Computed values

compound  case  theory  remark  result
amorphous phase of In-Ga-Zn-O with 1:2:1 cation stoichiometry  Ga atom (bonded to 5 O; 1.96 Å from the defect) at an O vacancy (charge +2; the missing O was bonded to 3 Ga; nearest metals Ga at 2.0 Å, Ga at 2.1 Å, Ga at 2.2 Å, Zn at 2.7 Å and Zn at 3.1 Å)  LAK on r2SCAN geometries  such values missed their lab check; a learned potential made the glass  gallium-71 quadrupolar coupling C_Q 20.1 MHz
amorphous InGaZnO₄ generated with a cooling rate of 3 K/ps  Ga atom (bonded to 5 O; to 4 O without the defect; 3.67 Å from the defect) at an O vacancy (charge 0; the missing O was bonded to 2 In and 1 Zn; nearest metals In at 1.8 Å, In at 1.9 Å, Zn at 2.0 Å, Ga at 3.0 Å and Zn at 3.4 Å)  r²SCAN  such values missed their lab check; a learned potential made the glass  gallium-71 quadrupolar coupling C_Q -15.2 MHz; quadrupolar asymmetry 0.72
amorphous phase of In-Ga-Zn-O with 1:3:2 cation stoichiometry  Ga atom (bonded to 4 O; 2.22 Å from the defect) at interstitial H (charge -1; as H on metal; nearest metals Zn at 1.6 Å, Ga at 2.2 Å, Zn at 2.7 Å, Ga at 2.9 Å and In at 3.0 Å)  r²SCAN  such values missed their lab check; a learned potential made the glass; usually not the lowest form at this charge  gallium-71 quadrupolar coupling C_Q -15.2 MHz; quadrupolar asymmetry 0.81
a-InGaO (In:Ga = 3:1)  Ga atom (bonded to 5 O at 1.84 to 2.16 Å), defect-free quenched configuration #4  LAK on r2SCAN geometries  such values missed their lab check; a learned potential made the glass  gallium-71 quadrupolar coupling C_Q -21.7 MHz
amorphous Ga2O3  Ga atom (bonded to 5 O; 3.92 Å from the defect) at an O vacancy holding one H (charge +1; as H on metal; the missing O was bonded to 3 Ga; nearest metals Ga at 1.9 Å, Ga at 2.2 Å, Ga at 2.3 Å, Ga at 3.3 Å and Ga at 3.7 Å)  HSE06 on r2SCAN geometries  such values missed their lab check; a learned potential made the glass  gallium-71 quadrupolar coupling C_Q -28.6 MHz
a-GaZnO (Ga:Zn = 5:1)  Ga atom (bonded to 5 O; 3.84 Å from the defect) at an O vacancy holding two H (charge +2; as one H on metal and a hydroxyl; the missing O was bonded to 2 Ga and 2 Zn; nearest metals Ga at 1.8 Å, Zn at 2.2 Å, Ga at 2.3 Å, Zn at 2.5 Å and Ga at 3.2 Å)  HSE06 on r2SCAN geometries  such values missed their lab check; a learned potential made the glass  gallium-71 quadrupolar coupling C_Q -25.5 MHz
amorphous phase of In-Ga-Zn-O with 4:2:3 cation stoichiometry  Ga atom (bonded to 5 O at 1.87 to 1.99 Å), defect-free quenched configuration #6  HSE06 on r2SCAN geometries  such values missed their lab check; a learned potential made the glass  gallium-71 quadrupolar coupling C_Q 14.9 MHz
amorphous In-Ga oxide (In:Ga = 1:1)  Ga atom (bonded to 4 O and 1 H; to 5 O without the defect; 1.91 Å from the defect) at an O vacancy holding two H (charge 0; as two H on metals; the missing O was bonded to 1 In and 2 Ga; nearest metals Ga at 1.9 Å, Ga at 2.0 Å, In at 2.2 Å, In at 3.2 Å and Ga at 3.2 Å)  LAK on r2SCAN geometries  such values missed their lab check; a learned potential made the glass  gallium-71 quadrupolar coupling C_Q -20.7 MHz
amorphous phase of In-Ga-Zn-O with 3:1:1 cation stoichiometry  Ga atom (bonded to 4 O; 2.89 Å from the defect) at interstitial H (charge -1; as a hydroxyl; nearest metals Zn at 2.3 Å, Zn at 2.4 Å, Ga at 2.5 Å, Ga at 2.6 Å and In at 2.6 Å)  HSE06 on r2SCAN geometries  such values missed their lab check; a learned potential made the glass; it may ionize in a larger cell; metals trap two of the electrons, and in HSE06 such forms are almost never as stable as charge +1  gallium-71 quadrupolar coupling C_Q 20.7 MHz